formula	system	method	remark	thermochemical threshold energy at 0 K [eV]
gas-phase dissociative electron attachment e⁻ + Ta(vinyl)F4 → Ta(vinyl)F3 + F⁻	-	ωB97M-V//ωB97X-D3(BJ)	not checked against measurements	2.72
gas-phase dissociative ionization e⁻ + CH2=CMeCOOMe → CH3C(CH2)C(O)OCH2⁺ + H + 2 e⁻	parent molecule: methyl methacrylate	PBE0-D3(BJ)//ωB97X-D3(BJ)	-	11.22
gas-phase dissociative electron attachment e⁻ + AlCl2(NEtMe) → AlCl(NEtMe) + Cl⁻	-	B2GP-PLYP-D3(BJ)//ωB97X-D3(BJ)	not checked against measurements	1.55
the gas-phase dissociative ionization e⁻ + CFBr2I → CFBr2⁺ + I + 2 e⁻	-	CCSD(T)//ωB97X-D3(BJ)	-	9.86
dissociative attachment of a free electron to SnCl3(OH) (gas phase, products SnCl2(OH)⁻ and Cl)	-	r2SCAN-D4//ωB97X-D3(BJ)	not checked against measurements	-0.17
electron-induced heterolysis AlCl(NCO) → AlCl⁺ + NCO⁻ in the gas phase	-	CCSD(T)//ωB97X-D3(BJ)	not checked against measurements	8.80
gas-phase dissociative ionization e⁻ + ZrCpCl2 → ZrCpCl + Cl⁺ + 2 e⁻	-	r2SCAN-D4//ωB97X-D3(BJ)	not checked against measurements	18.14
gas-phase dissociative ionization e⁻ + GeH3(SMe) → GeH3⁺ + SMe + 2 e⁻	-	ωB97M-V//ωB97X-D3(BJ)	not checked against measurements	11.01
electron-induced heterolysis VO(NH2) → VO⁺ + NH2⁻ in the gas phase	-	r2SCAN-D4//ωB97X-D3(BJ)	not checked against measurements	10.24
the gas-phase dissociative ionization e⁻ + SbEt3 → SbEt2 + C2H5⁺ + 2 e⁻	-	B2GP-PLYP-D3(BJ)//ωB97X-D3(BJ)	not checked against measurements	10.41
gas-phase dissociative ionization e⁻ + Hf(NMe2)(OH)3 → Hf(OH)3 + NMe2⁺ + 2 e⁻	-	r2SCAN-D4//ωB97X-D3(BJ)	not checked against measurements; a ground state's spin is unsure; the ion is taken intact, though it has a lower isomer	12.34
gas-phase dissociative ionization e⁻ + Cu(OiPr) → Cu + OiPr⁺ (rearranged) + 2 e⁻	-	PBE0-D3(BJ)//ωB97X-D3(BJ)	not checked against measurements	8.06
gas-phase dissociative ionization e⁻ + Ta(NtBu)(NEtMe)2 → Ta(NtBu)(NEtMe)⁺ (rearranged) + NEtMe + 2 e⁻	-	B2GP-PLYP-D3(BJ)//ωB97X-D3(BJ)	not checked against measurements	9.65
gas-phase DEA channel La(SH)3 + e⁻ → La(SH)2 + SH⁻	-	ωB97M-V//ωB97X-D3(BJ)	not checked against measurements	1.89
gas-phase ion-pair formation e⁻ + IrCp(CNMe) → Ir(CNMe)⁺ + Cp⁻ + e⁻	CNMe: methyl isocyanide	r2SCAN-D4//ωB97X-D3(BJ)	not checked against measurements; a ground state's spin is unsure	8.95
dissociative electron ionisation of an isolated AlH(NCO) molecule giving neutral Al(NCO), H⁺ and 2 outgoing electrons	-	B2GP-PLYP-D3(BJ)//ωB97X-D3(BJ)	not checked against measurements	15.12
the gas-phase ion-pair formation e⁻ + BCl(NEt2) → BCl⁻ + NEt2⁺ (rearranged) + e⁻	-	CCSD(T)//ωB97X-D3(BJ)	not checked against measurements	8.79
the gas-phase dissociative ionization e⁻ + Ir(EtCp)2 → Ir(EtCp)⁺ + EtCp + 2 e⁻	-	B2GP-PLYP-D3(BJ)//ωB97X-D3(BJ)	not checked against measurements	11.09
gas-phase dissociative electron attachment e⁻ + InHMeCl → InMeCl⁻ + H	-	r2SCAN-D4//ωB97X-D3(BJ)	not checked against measurements	0.77
gas-phase dissociative ionization e⁻ + Ti(tBu)Cl3 → TiCl3 + tBu⁺ + 2 e⁻	-	B2GP-PLYP-D3(BJ)//ωB97X-D3(BJ)	not checked against measurements	8.90
reaction Mo(PF3)4(g) + e⁻ → Mo(PF3)3⁺(g) + PF3(g) + 2e⁻	-	B2GP-PLYP-D3(BJ)//ωB97X-D3(BJ)	not checked against measurements	9.98
gas-phase DEA channel Pd(PF3)3 + e⁻ → Pd(PF3)2 + PF3⁻	-	B2GP-PLYP-D3(BJ)//ωB97X-D3(BJ)	not checked against measurements	1.45
the gas-phase ion-pair formation e⁻ + HfMeCl → HfMe⁺ + Cl⁻ + e⁻	-	B2GP-PLYP-D3(BJ)//ωB97X-D3(BJ)	not checked against measurements	8.08
gas-phase dissociative electron attachment e⁻ + Si2H5(NiPr2) → SiH3SiH2NCH(CH3)2 + iPr⁻	parent molecule: (diisopropylamino)disilane	ωB97M-V//ωB97X-D3(BJ)	not checked against measurements	3.71